Simulation summary

β-silicon nitride, Fe in an interstitial position (Fe(i)), net spin moment: 3 μB for charge -1, 2 μB for charge -2, metastable defect configuration for charge -2
functional: DD-r2SCAN + one-dimensional multiphonon theory with HSE06 coupling
remark: a real capture probably passes through an excited state; such values missed their lab check badly, and real capture can be far faster
direct multiphonon electron capture cross-section at 300 K, charge state -1: 2.2e-18 cm²

m-hafnium dioxide, W-on-Hf substitution (W(Hf)), total magnetic moment 1 μB for q = +1 and 2 μB for q = 0
functional: HISS + one-dimensional multiphonon theory with HSE06 coupling
remark: other routes probably dominate; such values missed their lab check badly, and real capture can be far faster
direct multiphonon electron capture cross-section at 300 K, charge state +1: 7.5e-20 cm²

monoclinic IGZO [P2/m, no. 10], Os-on-Ga substitution (Os(Ga)), ordered cation arrangement, net magnetization 2 μB (q = +3), 1 μB (q = +2)
functional: DD-r2SCAN + one-dimensional multiphonon theory with HSE06 coupling
remark: the carrier changes its orbital on the way; from an extrapolated curve; other routes probably dominate; such values missed their lab check badly, and real capture can be far faster
direct multiphonon electron capture cross-section at 300 K, charge state +3: 5.8e-21 cm²

gallium(III) nitride, Mo-on-Ga substitution (Mo(Ga)), total magnetic moment 1 μB for q = +2 and 2 μB for q = +1
functional: HISS + one-dimensional multiphonon theory with HSE06 coupling
remark: other routes probably dominate; such values missed their lab check badly, and real capture can be far faster
direct multiphonon electron capture cross-section at 300 K, charge state +2: 1.1e-24 cm²

α-quartz SiO2 [P3221], interstitial N, net spin 1 μB at charge 0 and 0 μB at charge -1
functional: HSE06 + one-dimensional multiphonon theory
remark: other routes probably dominate; depends on where the coupling is taken; such values missed their lab check badly, and real capture can be far faster
hole capture cross section by direct multiphonon emission at 300 K for the defect in charge state -1: 1.3e-21 cm²
hole capture cross section by direct multiphonon emission at 150 K for the defect in charge state -1: 7.5e-22 cm²
hole capture cross section by direct multiphonon emission at 450 K for the defect in charge state -1: 3.7e-21 cm²
hole capture coefficient Cp at 300 K by direct multiphonon capture, initial charge state -1: 7.5e-15 cm³/s
local Arrhenius activation energy of the cross-section for capturing a hole at charge -1, near 300 K: 0.05 eV

4H-silicon carbide, H in an interstitial position complexed with a N-on-C substitution (H(i)–N(C)), C_k site, net magnetic moment 1 μB when the charge is +1 and 0 μB when it is 0
functional: HSE06 + one-dimensional multiphonon theory
remark: one charge is never the lowest (negative U); such values missed their lab check badly, and real capture can be far faster
hole capture cross section by direct multiphonon emission at 300 K for the defect in charge state 0: 3.5e-15 cm²
hole capture cross section by direct multiphonon emission at 150 K for the defect in charge state 0: 5.1e-15 cm²
hole capture cross section by direct multiphonon emission at 450 K for the defect in charge state 0: 2.7e-15 cm²
hole capture coefficient Cp at 300 K by direct multiphonon capture, initial charge state 0: 3.2e-08 cm³/s
local Arrhenius activation energy of the cross-section for capturing a hole at charge 0, near 300 K: -0.02 eV

silicon, substitutional Cr (Cr(Si)), total magnetic moment 2 μB for q = 0 and 3 μB for q = -1
functional: r2SCAN + one-dimensional multiphonon theory with HSE06 coupling
remark: may be a broken-symmetry spin state; one charge would lose its carrier to a band; the carrier changes its orbital on the way; such values missed their lab check badly, and real capture can be far faster
direct multiphonon electron capture cross-section at 300 K, charge state 0: 1.2e-16 cm²

zinc(II) oxide, O vacancy (V(O)), total magnetic moment 1 μB for q = +1 and 0 μB for q = 0
functional: HSE06 + one-dimensional multiphonon theory
remark: one charge is never the lowest (negative U); from an extrapolated curve; near or past the s-wave limit, so it only shows fast capture; such values missed their lab check badly, and real capture can be far faster
direct multiphonon electron capture cross-section at 300 K, charge state +1: 3.9e-12 cm²
direct multiphonon electron capture cross-section at 150 K, charge state +1: 9.2e-12 cm²
direct multiphonon electron capture cross-section at 450 K, charge state +1: 2.3e-12 cm²
electron capture coefficient Cn at 300 K by direct multiphonon capture, initial charge state +1: 9.2e-05 cm³/s
apparent activation energy for thermally activated electron capture, from σn(T) near 300 K, capture at charge +1: -0.03 eV